{"compound": "RuPdSi", "space_group": "F-43m", "method": "SCAN", "mean atomic volume [Å³ per atom]": 14.6}
{"compound": "BaB2SiSe6", "space_group": "P1", "method": "PET-MAD-S 1.6 (machine-learned potential)", "lowest zone-center optical phonon frequency (negative if imaginary) [cm⁻¹]": 59.44}
{"compound": "HfTiGe", "space_group": "I4/mmm", "method": "r2SCAN+rVV10", "remark": "doubtful: it includes the strain energy of another functional's geometry", "formation enthalpy [eV per atom]": -0.73}
{"compound": "TiAuAl", "space_group": "F-43m", "method": "rSCAN", "mean atomic volume [Å³ per atom]": 18.6}
{"compound": "VInSbF6", "space_group": "P3", "system": "+2% biaxial strain parallel to (0001)", "method": "rVV10", "lowest zone-center optical phonon frequency (negative if imaginary) [cm⁻¹]": 74.84}
{"compound": "LaYAgCu", "space_group": "P4mm", "method": "PBEsol", "elastic-constant Debye temperature T_D [K]": 205.6}
{"compound": "Hf2TaN3", "space_group": "Immm", "method": "r2SCAN+SOC", "DOS near E_F (about ±0.2 eV) [states/eV per atom]": 0.295}
{"compound": "InGa2B2Sb5", "space_group": "R3m", "method": "PET-OMAD-S (machine-learned potential)", "lowest zone-center optical phonon frequency (negative if imaginary) [cm⁻¹]": 30.76}
{"compound": "ordered Hg0.25Cd0.75Te", "space_group": "Amm2", "method": "PBEsol", "lowest zone-center optical phonon frequency (negative if imaginary) [cm⁻¹]": 21.11}
{"compound": "TiRu2NiAl2", "space_group": "Cmmm", "system": "at the lattice parameters of TiRu2RhAl2", "method": "PBEsol", "DOS near E_F (about ±0.2 eV) [states/eV per atom]": 0.259}
{"compound": "La4Ni2Zn2BC", "space_group": "I4/mmm", "method": "PET-OMat-S (machine-learned potential)", "remark": "doubtful: the cell and its end members may not have kept one structure", "ΔE_mix vs. P4/mmm La2NiZnC and P4/mmm La2NiZnB [meV per atom]": -10.60}
{"compound": "SiAs", "space_group": "I4mm", "system": "at the lattice parameters of GeAs", "method": "GAM", "ρλ figure of merit for basal-plane transport [10⁻¹⁶ Ω m²]": 8.929, "ρλ product along [001] [10⁻¹⁶ Ω m²]": 123.7}
{"compound": "Sn2Ge3Si3", "space_group": "Cmm2", "method": "LDA", "DOS near E_F (about ±0.2 eV) [states/eV per atom]": 0.033}
{"compound": "Rb2AsCl5", "space_group": "I4mm", "method": "MACE-MPA-0 (machine-learned potential)", "mean atomic volume [Å³ per atom]": 33.5}
{"compound": "In2AlAs2Sb", "space_group": "Imm2", "method": "BEEF-vdW", "mean atomic volume [Å³ per atom]": 30.2}
{"compound": "YRu2GaSi", "space_group": "I4mm", "method": "AM05", "mean atomic volume [Å³ per atom]": 16.8}
{"compound": "ordered In2S2Te0.5Se0.5", "space_group": "C2/m", "method": "HSE06", "calculated energy band gap [eV]": 0.53}
{"compound": "CaRh2B2", "space_group": "Fddd", "method": "LAK", "remark": "doubtful: it includes the strain energy of another functional's geometry", "formation enthalpy [eV per atom]": -0.62}
{"compound": "SrZrP2O8", "space_group": "P-3m1", "method": "HSE06+BSE", "binding energy of the lowest zero-momentum exciton [eV]": 0.956, "optical gap (lowest bright exciton) [eV]": 4.875, "index of refraction at 589 nm (excitons included)": 1.807}
{"compound": "PtO2F2", "space_group": "P-1", "method": "rVV10", "mean atomic volume [Å³ per atom]": 13.2}
{"compound": "Ti3TaO", "space_group": "Pm-3m", "method": "N12", "formation enthalpy [eV per atom]": -1.06}
{"compound": "Ag4Al", "space_group": "C2/m", "system": "at the lattice parameters of Ag4In", "method": "PBEsol", "electrical resistivity at 300 K [μΩ·cm]": 7.1}
{"compound": "WPd3", "space_group": "I4/mmm", "method": "PET-OMAD-S (machine-learned potential)", "formation enthalpy [eV per atom]": -0.08}
{"compound": "PbGe", "space_group": "P3m1", "method": "HSE06", "calculated energy band gap [eV]": 0.00}
{"compound": "AuGaO2", "space_group": "P6_3/mmc", "method": "LDA", "DOS near E_F (about ±0.2 eV) [states/eV per atom]": 0.064}
{"compound": "Cu3Au-type Mg3In", "method": "HSE06", "DOS near E_F (about ±0.2 eV) [states/eV per atom]": 0.344, "mean carrier speed at the Fermi energy [10⁵ m/s]": 11.80}
{"compound": "Ti2FeB6", "space_group": "R-3m", "method": "r2SCAN+SOC", "net spin moment [Bohr magnetons per atom]": 0.43}
{"compound": "MoSiB4", "space_group": "Immm", "method": "PBEsol", "mass per unit volume [g/cm³]": 5.381, "mean nearest-neighbour distance [Å]": 1.924, "a [Å]": 2.937, "b [Å]": 5.305, "cell length c [Å]": 6.625, "mean distance between the silicon site and the 12 closest atoms [Å]": 2.379}
{"compound": "RbHg2InSe4", "space_group": "I222", "system": "at the lattice parameters of CsHg2InSe4", "method": "LDA", "calculated energy band gap [eV]": 1.09}
{"compound": "PtSbSe", "space_group": "Pmn2_1", "method": "PBEsol", "remark": "without LO-TO splitting", "highest phonon wavenumber at q = 0 (without LO–TO splitting) [cm⁻¹]": 210}
{"compound": "AgLa3Y2", "space_group": "P4/mmm", "method": "SevenNet-0 (machine-learned potential)", "formation enthalpy [eV per atom]": -0.07}
{"compound": "ordered Hg0.75Cd0.25S0.25Se0.75", "space_group": "R3m", "method": "PBEsol", "formation enthalpy [eV per atom]": -0.20}